* o-phase Hf0.5Zr0.5O2 with W(001) top and bottom electrodes and 6.0 added O per nm², added O atom (bonded to 4 W at 1.95 to 2.12 Å; in the electrode's outer plane that the polarization points away from) at interstitial O (in the electrode's outer plane that the polarization points away from) in a stack: PBEsol ΔSCF on r2SCAN geometries (remark: atoms' shifts narrowly missed their lab check; one small model of the interface; the stack has a lower, rebuilt form; the oxide's binding energies are probably too high) O 1s core-electron binding energy (CEBE) from the Fermi level, with one-line calibration to experiment 532.36 eV
* hydroxyl-terminated α-Al2O3(0001) at a bridging OH coverage of 15.3 nm⁻², surface O atom (bonded to Al, and to Si of the adsorbate; 0.5 Å above the adsorbate-free surface's top heavy atom) beside intact adsorbed Si2Cl6, adsorbed at a surface density of 0.73 × 10¹⁴ per cm²: HSE06 ΔSCF on r2SCAN+rVV10 geometries (remark: its lab check passed, but had no case like this; partly dissociated, with a bond stretched by over 18%; a bond of the surface opens) O 1s XPS peak position on a binding-energy scale zeroed at the adsorbate-free surface's vacuum level and calibrated with one measured line 534.62 eV, O 1s CLS relative to the substrate component 0.46 eV
* bare, unpassivated (-111) surface of the monoclinic polymorph of HfO2, O atom (in CHO2; bonded to C, and to Hf of the surface; one of 2 alike) of reacted HCOOH (split into CHO2 (on Hf) and H (on O)), adsorbed at a surface density of 0.76 × 10¹⁴ per cm²: PBEsol ΔSCF on r2SCAN+rVV10 geometries (remark: its lab check passed, but had no case like this; other products may be lower) O 1s XPS peak position on a binding-energy scale zeroed at the adsorbate-free surface's vacuum level and calibrated with one measured line 537.76 eV, O 1s CLS relative to the substrate component 2.10 eV
* α-cristobalite SiO2(101) with 4.9 single silanols per nm², surface O atom (bonded to Si, and to Mo of the adsorbate; 0.3 Å below the adsorbate-free surface's top heavy atom) beside the adsorbed product of the step O-MoCl2(OH)2* + H2O → O-MoCl(OH)3* + HCl (earlier: MoCl5 binds at O-H and loses Cl as HCl, then H2O replaces the grafted group's Cl with OH, releasing HCl (twice)), coverage 0.61 per nm²: PBEsol ΔSCF on r2SCAN+rVV10 geometries (remark: its lab check passed, but had no case like this; the product may have lower forms) O 1s XPS peak position on a binding-energy scale zeroed at the adsorbate-free surface's vacuum level and calibrated with one measured line 536.64 eV, O 1s CLS relative to the substrate component -1.30 eV
* AlN(10-10) with one OH on each surface Al atom and one H on each surface N atom, surface O atom (bonded to 2 H and Al; donating an H bond to Cl, donating an H bond to O; 0.1 Å above the adsorbate-free surface's top heavy atom) beside reacted SiCl4 (split into Cl3Si (on O) and Cl (with no bond to the surface)), adsorbed at a surface density of 1.08 × 10¹⁴ per cm²: HSE06 ΔSCF on r2SCAN+rVV10 geometries (remark: its lab check passed, but had no case like this; the surface is metastable, as it has a lower form; other products may be lower) O 1s XPS peak position on a binding-energy scale zeroed at the adsorbate-free surface's vacuum level and calibrated with one measured line 538.39 eV
* O-precovered Ru(0001) (0.25 ML, hcp sites, 2×2), O atom (in O2Ru; bonded to Ru, and to Ru of the surface) of reacted RuO4 (split into O2Ru (on Ru) and 2 × O (on Ru)), adsorbed at a surface density of 0.99 × 10¹⁴ per cm²: PBEsol ΔSCF on r2SCAN+rVV10 geometries (remark: its lab check passed, but had no case like this; other products may be lower) O 1s core-level binding energy (CLBE, Fermi-level reference, aligned to one measured peak) 530.09 eV
* clean Al(111) surface, O atom (in ClMoO2; bonded to Mo, and to Al of the surface; one of 2 alike) of the adsorbed product of the step MoO2Cl2 → MoO2Cl* + Cl*, adsorbed at a surface density of 0.91 × 10¹⁴ per cm²: r2SCAN ΔSCF on r2SCAN+rVV10 geometries (remark: its lab check passed, but had no case like this; not fully relaxed in its magnetic state; the product may have lower forms) O 1s core-level binding energy (CLBE, Fermi-level reference, aligned to one measured peak) 529.73 eV
* clean Rh(111) surface, O atom (bonded to C; O-C 1.19 Å) of intact adsorbed dicobalt hexacarbonyl tert-butylacetylene, adsorbed at a surface density of 1.01 × 10¹⁴ per cm²: PBEsol ΔSCF on r2SCAN+rVV10 geometries (remark: its lab check passed, but had no case like this; at best metastable, as a reacted form is lower) O 1s core-level binding energy (CLBE, Fermi-level reference, aligned to one measured peak) 531.33 eV
* bare RuAl(110), O atom (in CO; bonded to C) of reacted Cr(CO)6 (split into C5CrO5 (on Al and Ru) and CO (on Al and Ru)), coverage 1.00 per nm²: r2SCAN ΔSCF on r2SCAN+rVV10 geometries (remark: its lab check passed, but had no case like this; other products may be lower) O 1s core-level binding energy (CLBE, Fermi-level reference, aligned to one measured peak) 530.72 eV
* a-InGaZnO4 with OH coverage of 6.9 nm⁻², surface O atom (bonded to Zn and Ga, and to Al of the adsorbate; 0.5 Å below the adsorbate-free surface's top heavy atom) beside intact adsorbed AlCl3, adsorbed at a surface density of 0.86 × 10¹⁴ per cm²: r2SCAN ΔSCF on r2SCAN+rVV10 geometries (remark: its lab check passed, but had no case like this; one small patch, and a learned potential made the glass; the surface is metastable, as it has a lower form; a bond of the surface opens) O 1s XPS peak position on a binding-energy scale zeroed at the adsorbate-free surface's vacuum level and calibrated with one measured line 535.45 eV, O 1s CLS relative to the substrate component 0.91 eV, initial-state contribution to the O 1s core-level shift relative to the substrate peak 0.12 eV, final-state contribution to the O 1s core-level shift relative to the substrate peak 0.79 eV
* Si(100)-(2×1), with one OH and one H on each dimer, and every OH on the same side of the row, surface O atom (bonded to Si, and to C of the adsorbate; level with the adsorbate-free surface's top heavy atom) beside reacted CF2 (turned into CHF2 (with H from the slab, on O)), coverage 0.85 per nm²: r2SCAN ΔSCF on r2SCAN+rVV10 geometries (remark: other products may be lower) O 1s XPS peak position on a binding-energy scale zeroed at the adsorbate-free surface's vacuum level and calibrated with one measured line 537.04 eV
* TiN(111) with a mixed O/OH termination (O:OH = 2:1) filling all sites of the next N layer, surface O atom (bonded to 3 Ti, and to Mo of the adsorbate; 0.1 Å above the adsorbate-free surface's top heavy atom) beside reacted Mo(NMe2)4 (turned into C8H27MoN4 (with H3 from the slab, on O)), adsorbed at a surface density of 1.08 × 10¹⁴ per cm²: r2SCAN ΔSCF on r2SCAN+rVV10 geometries (remark: its lab check passed, but had no case like this; an idealized termination; other products may be lower) O 1s core-level binding energy (CLBE, Fermi-level reference, aligned to one measured peak) 530.68 eV
* amorphous HfO2 and amorphous SiO2 between TiN(001) electrodes with 1.7 more O per nm², mean line of the regular O atoms 3 to 5.5 Å from the metal in the amorphous HfO2 in a stack: r2SCAN ΔSCF (remark: one small model of the interface; the oxide's binding energies are probably too high) O 1s core-electron binding energy (CEBE) from the Fermi level, with one-line calibration to experiment 531.36 eV
* hydroxylated bixbyite In2O3(111), with 3.4 bridging OH per nm², surface O atom (bonded to H and 3 In; donating an H bond to S; 0.9 Å below the adsorbate-free surface's top heavy atom) beside reacted EtSH (split into C2H5S (on In) and H (on O)), coverage 0.56 per nm²: HSE06 ΔSCF on r2SCAN+rVV10 geometries (remark: its lab check passed, but had no case like this; other products may be lower) O 1s XPS peak position on a binding-energy scale zeroed at the adsorbate-free surface's vacuum level and calibrated with one measured line 535.83 eV, O 1s CLS relative to the substrate component 2.01 eV
* TiN(001)/amorphous HfO2/TiN(001), O atom (bonded to 1 Ti at 2.23 Å and 4 Hf at 2.27 to 2.52 Å; 2.2 Å into the amorphous HfO2 from the electrode's outer plane) in a stack: LAK ΔSCF on r2SCAN geometries (remark: atoms' shifts narrowly missed their lab check; one small model of the interface; the stack has a lower, rebuilt form; the oxide's binding energies are probably too high) O 1s core-electron binding energy (CEBE) from the Fermi level, with one-line calibration to experiment 531.32 eV
* p(2×2)-O/Ir(111) (0.25 ML, fcc hollow), surface O atom (bonded to 2 Ir, and to Ta of the adsorbate; 0.5 Å above the adsorbate-free surface's top heavy atom) beside reacted Ta(NMe2)5 (split into C10H28N5Ta (on Ir and O) and 2 × H (on Ir)), adsorbed at a surface density of 0.98 × 10¹⁴ per cm²: PBEsol ΔSCF on r2SCAN+rVV10 geometries (remark: its lab check passed, but had no case like this; other products may be lower) O 1s core-level binding energy (CLBE, Fermi-level reference, aligned to one measured peak) 529.94 eV